{"formula": "rhombohedral lithium niobate", "sg": "R3c", "case": "H in an interstitial position (H_i), at the chemical-potential limit giving the lowest formation energy, Δμ(H) = -0.71 eV (elemental reference)", "xc": "r²SCAN with HSE06 band edges + a polaron self-interaction correction", "remark": "a lower state may be missing; not checked against measurements", "defect formation energy at the valence band maximum (q = 0) [eV]": 1.69}
{"formula": "α-Al2O3", "sg": "R-3c", "case": "Na on Al's site, in the growth that favours it most, with chemical potentials relative to the elements of -2.44 eV for Na and -6.62 eV for Al", "xc": "r²SCAN with HSE06 band edges + a polaron self-interaction correction", "remark": "not checked against measurements", "defect formation energy at the valence band maximum (q = -1) [eV]": 6.06}
{"formula": "zirconium silicate (ZrSiO4)", "sg": "I41/amd", "case": "substitutional Y on the Si site (Y_Si), optimal growth conditions for doping, Y at -8.33 eV and Si at -7.11 eV on a chemical-potential scale where the pure elements are 0", "xc": "r²SCAN with HSE06 band edges + a polaron self-interaction correction", "remark": "not converged with the cell's size; not checked against measurements", "defect formation energy at the valence band maximum (q = 0) [eV]": 5.42}
{"formula": "4H-silicon carbide", "case": "Ta in an interstitial position (Ta_i), at the chemical-potential limit giving the lowest formation energy, Δμ(Ta) = -0.98 eV (elemental reference)", "xc": "r²SCAN with HSE06 band edges", "remark": "a lower state may be missing; not checked against measurements", "defect formation energy at the valence band maximum (q = +2) [eV]": 7.34, "defect formation energy at the valence band maximum (q = +1) [eV]": 9.08, "defect formation energy at the valence band maximum (q = 0) [eV]": 11.57, "defect formation energy at the valence band maximum (q = -1) [eV]": 14.39, "defect formation energy E^f for a mid-gap Fermi level [eV]": 10.48}
{"formula": "wurtzite GaN", "sg": "P63mc", "case": "P on Ga's site, in the growth that favours it most, with chemical potentials relative to the elements of -0.78 eV for P and -0.27 eV for Ga", "xc": "r²SCAN with HSE06 band edges", "remark": "not checked against measurements", "defect formation energy at the valence band maximum (q = +2) [eV]": -2.44, "defect formation energy E^f for a mid-gap Fermi level [eV]": 0.77}
{"formula": "1T-HfS2", "sg": "P-3m1", "case": "interstitial P, in the growth that favours it most, with chemical potentials relative to the elements of 0 eV for P", "xc": "r²SCAN+rVV10 with HSE06 band edges", "remark": "a lower state may be missing; the guest may have taken a host atom's site; not checked against measurements", "defect formation energy at the valence band maximum (q = +3) [eV]": -1.58, "defect formation energy E^f for a mid-gap Fermi level [eV]": 1.20}
{"formula": "CuAu-ordered GaAlAs2", "sg": "P-4m2", "case": "Y on Ga's site, an ordered alloy, in the growth that favours it most, with chemical potentials relative to the elements of -3.64 eV for Y and -0.9 eV for Ga", "xc": "r²SCAN with HSE06 band edges", "remark": "the defect may not keep this charge in a larger cell; not checked against measurements", "defect formation energy at the valence band maximum (q = -1) [eV]": 4.57}
{"formula": "wurtzite cadmium sulfide", "case": "substitutional Ru on the Cd site (Ru_Cd), optimal growth conditions for doping, Ru at 0 eV and Cd at -0.46 eV on a chemical-potential scale where the pure elements are 0", "xc": "r²SCAN+rVV10 with HSE06 band edges", "remark": "not checked against measurements", "defect formation energy at the valence band maximum (q = +2) [eV]": 0.58, "defect formation energy at the valence band maximum (q = +1) [eV]": 1.38, "defect formation energy at the valence band maximum (q = 0) [eV]": 2.66, "defect formation energy at the valence band maximum (q = -1) [eV]": 4.87, "defect formation energy E^f for a mid-gap Fermi level [eV]": 2.50}